Computed values

LAK on r2SCAN geometries run on amorphous indium gallium zinc oxide with an atomic ratio of In:Ga:Zn = 3:1:1, Ga atom (bonded to 4 O; 3.44 Å from the defect) at an O vacancy (charge +2; the missing O was bonded to 2 In and 2 Zn; nearest metals Zn at 2.2 Å, In at 2.4 Å, In at 2.5 Å, Zn at 2.7 Å and Ga at 3.4 Å) (remark: such values missed their lab check; a learned potential made the glass; the sign means little, as η is near 1) finished: NQCC C_Q for Ga-71 = -9.2 MHz
HSE06 on r2SCAN geometries run on amorphous InGaZnO4 of low density (5.24 g/cm³), Ga atom (bonded to 4 O; 3.32 Å from the defect) at an O vacancy holding two H (charge 0; as two H on metals; the missing O was bonded to 2 In and 2 Zn; nearest metals Zn at 2.1 Å, In at 2.2 Å, Zn at 2.6 Å, In at 3.2 Å and Ga at 3.4 Å) (remark: such values missed their lab check; a learned potential made the glass; includes a lasting rearrangement of the glass) finished: NQCC C_Q for Ga-71 = 34.7 MHz
HSE06 on r2SCAN geometries run on amorphous indium gallium zinc oxide with an atomic ratio of In:Ga:Zn = 1:2:1, Ga atom (neighbours O at 1.80, 1.85, 1.85 and 1.93 Å; nearest metal In at 2.92 Å; 2.48 Å from the defect) at an O vacancy (charge +2; the missing O was bonded to 1 In and 2 Ga; nearest metals Ga at 2.1 Å, In at 2.4 Å, Ga at 2.5 Å, Ga at 3.2 Å and Ga at 3.4 Å) (remark: such values missed their lab check; a learned potential made the glass) finished: NQCC C_Q for Ga-71 = 23.8 MHz, quadrupole asymmetry parameter η = 0.59
HSE06 on r2SCAN geometries run on amorphous Ga2O3, Ga atom (bonded to 5 O; 3.54 Å from the defect) at an O vacancy holding two H (charge 0; as two H on metals; the missing O was bonded to 3 Ga; nearest metals Ga at 1.7 Å, Ga at 1.9 Å, Ga at 2.1 Å, Ga at 2.9 Å and Ga at 3.2 Å) (remark: such values missed their lab check; a learned potential made the glass) finished: NQCC C_Q for Ga-71 = -18.7 MHz